At the DFT-r2SCAN level, tetragonal Sc4ZrRh5 (P4/mmm, no. 123) shows a hyperbolic bandwidth of 0.00 eV and an average interband ε₂ between 800 and 2500 nm of 34.

According to DFT-r2SCAN, rhombohedral Ag4GeP10 (R3m, no. 160) has a hyperbolic bandwidth of 0.00 eV and an average interband ε₂ between 800 and 2500 nm of 3.0.

According to r²SCAN+rVV10, rhombohedral LaYAsTe (R3m, no. 160) has a hyperbolic bandwidth of 0.06 eV and an average interband ε₂ between 800 and 2500 nm of 5.1.

According to DFT-r2SCAN, tetragonal LaPd8 (I4/mmm, no. 139) has a hyperbolic bandwidth of 0.00 eV and an average interband ε₂ between 800 and 2500 nm of 41.

At the DFT-r2SCAN level, monoclinic CaPd2Bi2 (P21/m, no. 11) shows a hyperbolic bandwidth of 0.00 eV and an average interband ε₂ between 800 and 2500 nm of 32.

At the r²SCAN+rVV10 level, monoclinic Rb2Cu2AuBr6 (C2/m, no. 12) shows a hyperbolic bandwidth of 0.32 eV and an average interband ε₂ between 800 and 2500 nm of 2.2.

At the DFT-r2SCAN level, orthorhombic Fe4Ni (Fmmm, no. 69) shows a hyperbolic bandwidth of 0.00 eV and an average interband ε₂ between 800 and 2500 nm of 21.

At the DFT-r2SCAN level, tetragonal HfZr2Co2 (P4/mbm, no. 127) shows a hyperbolic bandwidth of 0.00 eV and an average interband ε₂ between 800 and 2500 nm of 50.

According to DFT-r2SCAN, tetragonal CrCo3Ni4 (I4/mmm, no. 139) has a hyperbolic bandwidth of 0.00 eV and an average interband ε₂ between 800 and 2500 nm of 61.

At the DFT-r2SCAN level, triclinic Ta4Nb2W5 (P-1, no. 2) shows a hyperbolic bandwidth of 0.00 eV and an average interband ε₂ between 800 and 2500 nm of 27.

According to DFT-r2SCAN, hexagonal Ni2SbTe (P-6m2, no. 187) has a hyperbolic bandwidth of 0.00 eV and an average interband ε₂ between 800 and 2500 nm of 48.

According to DFT-r2SCAN, In4Ge (C2/m) has a hyperbolic bandwidth of 0.00 eV and an average interband ε₂ between 800 and 2500 nm of 68.

At the DFT-r2SCAN level, tetragonal LaPd4P2 (P42/mnm, no. 136) shows a hyperbolic bandwidth of 0.00 eV and an average interband ε₂ between 800 and 2500 nm of 30.

According to DFT-r2SCAN, rhombohedral Ba2Ni5Zn12 (R-3m, no. 166) has a hyperbolic bandwidth of 0.00 eV and an average interband ε₂ between 800 and 2500 nm of 41.

At the DFT-r2SCAN level, monoclinic Ca3Ni2Ga4 (C2/m, no. 12) shows a hyperbolic bandwidth of 0.00 eV and an average interband ε₂ between 800 and 2500 nm of 37.

According to r²SCAN+rVV10, tetragonal LaRhBi2 (I4/mmm, no. 139) has a hyperbolic bandwidth of 0.00 eV and an average interband ε₂ between 800 and 2500 nm of 38.

According to DFT-r2SCAN, tetragonal Pd3Ag (I4/mmm, no. 139) has a hyperbolic bandwidth of 0.00 eV and an average interband ε₂ between 800 and 2500 nm of 52.

According to r²SCAN+rVV10, tetragonal Ba2Pt3AuSb4 (P-4m2, no. 115) has a hyperbolic bandwidth of 0.00 eV and an average interband ε₂ between 800 and 2500 nm of 26.

According to DFT-r2SCAN, RhPt2Cu (P4/mmm) has a hyperbolic bandwidth of 0.00 eV and an average interband ε₂ between 800 and 2500 nm of 74.

According to DFT-r2SCAN, BaMg2Ag4Zn (R-3m) has a hyperbolic bandwidth of 0.00 eV and an average interband ε₂ between 800 and 2500 nm of 37.

According to DFT-r2SCAN, rhombohedral Mg4NiAg2 (R-3m, no. 166) has a hyperbolic bandwidth of 0.00 eV and an average interband ε₂ between 800 and 2500 nm of 40.

According to DFT-r2SCAN, rhombohedral Pd2AgGe4 (R-3m, no. 166) has a hyperbolic bandwidth of 0.00 eV and an average interband ε₂ between 800 and 2500 nm of 46.

At the DFT-r2SCAN level, ScMgAg4 (Cmmm) shows a hyperbolic bandwidth of 0.00 eV and an average interband ε₂ between 800 and 2500 nm of 22.

At the DFT-r2SCAN level, rhombohedral La2PtAl3 (R-3m, no. 166) shows a hyperbolic bandwidth of 0.00 eV and an average interband ε₂ between 800 and 2500 nm of 47.

At the DFT-r2SCAN level, orthorhombic YPtZn3 (Cmcm, no. 63) shows a hyperbolic bandwidth of 0.00 eV and an average interband ε₂ between 800 and 2500 nm of 38.

According to DFT-r2SCAN, rhombohedral La3Ni7Au2 (R-3m, no. 166) has a hyperbolic bandwidth of 0.00 eV and an average interband ε₂ between 800 and 2500 nm of 46.

According to DFT-r2SCAN, tetragonal Ca3MgAu4 (P4/mmm, no. 123) has a hyperbolic bandwidth of 0.00 eV and an average interband ε₂ between 800 and 2500 nm of 16.

At the DFT-r2SCAN level, orthorhombic ordered Mg2.5Zn0.5Pd (Pbam, no. 55) shows a hyperbolic bandwidth of 0.00 eV and an average interband ε₂ between 800 and 2500 nm of 46.

At the r²SCAN+rVV10 level, monoclinic La2In5Bi5 (C2/m, no. 12) shows a hyperbolic bandwidth of 0.00 eV and an average interband ε₂ between 800 and 2500 nm of 59.

At the DFT-r2SCAN level, Ag4ZnGa5 (C2/m) shows a hyperbolic bandwidth of 0.00 eV and an average interband ε₂ between 800 and 2500 nm of 63.

According to DFT-r2SCAN, orthorhombic Sc2RhCuIn4 (Amm2, no. 38) has a hyperbolic bandwidth of 0.00 eV and an average interband ε₂ between 800 and 2500 nm of 34.

At the DFT-r2SCAN level, rhombohedral Ca2NiAl3 (R-3m, no. 166) shows a hyperbolic bandwidth of 0.00 eV and an average interband ε₂ between 800 and 2500 nm of 32.